Calculated properties

| Formula | Space group | System | Method | Remark | Result |
|---|---|---|---|---|---|
| Mo2C | Pbcn, #60 | cleavage on the (010) plane, ζ-Fe2N-type structure, axes a < c < b, cut between atomic planes 1.54 Å apart, with Mo and C outermost on both sides | r²SCAN | r2SCAN probably overstates the clean faces' magnetism | traction (at a rigid opening of 1.4 Å) 27.7 GPa; traction (at a rigid opening of 1.9 Å) 14.3 GPa; traction (at a rigid opening of 2.6 Å) 5.83 GPa; traction (at a rigid opening of 3.6 Å) 1.59 GPa |
| ZrSiO4 | I4_1/amd, #141 | fluorine at the oxygen position next to a hydrogen interstitial (F_{O}–H_{i}), charge -1, spin 1/2, about C1 symmetry, nucleus: F with 1 Si at 1.96 Å, 1 H at 2.03 Å and 2 Zr at 2.25 to 2.30 Å, part of the defect, 2.3 Å from the atom with the most spin | PBEsol on HSE06 geometries | in a test radical the isotropic part was over 25% off the all-electron value | isotropic ¹⁹F hyperfine coupling a 10.8 MHz; axial ¹⁹F hyperfine coupling b (A∥ = a + 2b) 15.7 MHz |
| Si | - | substitutional boron next to a nickel interstitial (B_{Si}–Ni_{i}), charge 0, spin 1/2, about Cs symmetry, nucleus: Si with 4 Si at 2.35 to 2.38 Å, 4.4 Å from the atom with the most spin, mean of 2 alike | r2SCAN on HSE06 geometries | another electronic state than HSE06's; the isotropic part lacks core polarization | isotropic ²⁹Si hyperfine coupling a 1.38 MHz; axial ²⁹Si hyperfine coupling b (A∥ = a + 2b) 0.20 MHz |
| F2 on clean AlN(10-10) | - | coverage 1.08 per nm², reacted: split into 2 × F (on Al), 1 F-F bond opened | RPBE-D3//r2SCAN+rVV10 | not checked against measurements | reactive adsorption energy from the gas (negative if exothermic) -6.37 eV |
| ferroelectric orthorhombic HfO2 | - | titanium at the hafnium position next to zirconium at the hafnium position (Ti_{Hf}–Zr_{Hf}), charge +1, spin 1/2, about C1 symmetry, nucleus: Ti with 7 O at 1.88 to 2.27 Å, part of the defect, 2.15 Å from the atom with the most spin | HSE | transition-metal guests' couplings missed their lab check; a lower, rearranged state exists; the electron may be partly the host's own; the orbital term is left out, and may be large | axial ⁴⁷Ti hyperfine coupling b (A∥ = a + 2b) -0.26 MHz |
| Mo(110) with no preadsorbed species | - | band of the rock of CH3 bonded to C (mixed with the bend of CH bonded to two C and N; C-C stretch of CH3 bonded to C; the 2nd highest in wavenumber of 8 such; 4 modes per cell) at the reacting site after the step SiH3(NiPr2) → SiH3* + NiPr2*, 1.1 nm² cell | r2SCAN+rVV10 | such values missed their lab check in r2SCAN+rVV10; the product may have lower forms | harmonic wavenumber (intensity-weighted mean) 1120 cm-1; harmonic wavenumber with D in place of H 889 cm-1 |
| fluorine at a Σ7 (321)[-111] symmetrical tilt grain boundary in face-centered cubic copper | - | 1.05 solute atoms per nm² | GGA-PBEsol | the same calculation in r2SCAN missed its lab check | segregation energy from its most stable site in bulk Cu (negative if bound) (most stable site) -1.00 eV |
| SiH3N(CH3)2* → SiH2N(CH3)2* + H* over Si-terminated NbSi2(10-12) in the presence of 3.9 CH3O per nm² | - | 1.53 nm² cell | optB88-vdW//rev-vdW-DF2 | the same calculation in rev-vdW-DF2 missed its lab check on clean surfaces' barriers; an adsorbed state may be short-lived; the layer rearranges into a higher form than its reference, and a lower one may exist | activation barrier from the adsorbed reactant 0.23 eV |
| amorphous Ga-Zn oxide (Ga:Zn = 1:2) | - | O atom (bonded to 4 Zn; 2.92 Å from the defect) at an O vacancy holding one H (charge +1; as H on metal; the missing O was bonded to 1 Ga and 3 Zn; nearest metals Zn at 1.8 Å, Zn at 1.9 Å, Zn at 2.8 Å, Ga at 3.0 Å and Zn at 3.2 Å) | r²SCAN | not checked against measurements; a learned potential made the glass; includes a lasting rearrangement of the glass; without the cell's charged background, about 0.2 eV higher per unit of positive charge; with the core hole its sign may differ | initial-state O 1s binding-energy shift (relative to its element's mean in the defect-free film) 0.03 eV; initial-state O 1s binding-energy shift (relative to the same atom without the defect) 0.03 eV |
| thermal Ni(CH2CHCH2)Cp/O3 ALD of Ni on Ni(111) | - | doses: 10 Pa for 2 s then 100 Pa for 10 s, with 5 s purges | a mean-field microkinetic model on optB88-vdW//rev-vdW-DF2 (worse than guessing on published processes) | this model missed its lab check; the growth of metal is probably false, as such processes give oxides; the model has no sink for the precursor's carbon, so any that stays limits growth; saturation is unsure, as dense layers rebuild the surface; self-limited growth | net Ni growth per cycle (300 °C) 2.5 atoms/nm²; net Ni growth per cycle (400 °C) 3.1 atoms/nm² |
| amorphous In-Ga-O with In:Ga = 1:2 | - | O atom (of a hydroxyl; neighbours In at 2.13 Å (which has 6 O), In at 2.17 Å (6 O); H at 0.980 Å; 0.98 Å from the defect) at interstitial H (charge +1; as a hydroxyl; nearest metals Ga at 2.4 Å, In at 2.5 Å, Ga at 2.6 Å, In at 2.7 Å and Ga at 2.8 Å) | r2SCAN with half a core hole | such values missed their lab check; a learned potential made the glass | shift of the onset of the O K-edge absorption (relative to the same atom without the defect) 1.78 eV; shift of the centroid of the O K-edge absorption (relative to the same atom without the defect) 1.51 eV |
| O_i point defect near the interface of a-HfO2 on a-InGaZnO4 | - | 0.8 Å into the amorphous InGaZnO4 from interface 2, bonded to 1 Hf + 1 In + 1 O at charge +1, bonded to 1 Ga + 2 Hf at charge -2 | HSE | one site in one model; the defect moves or rebonds away from this site; its depth differs with its charge | net spin moment (charge state -1) 1 μB; length of the O atom's shortest bond, to Ga (charge state -1) 1.994 Å; intrinsic atomic orbital (IAO) charge of the O atom (charge state -1) -0.85 e; largest Hirshfeld spin of one atom, on O (charge state -1) 0.74 μB |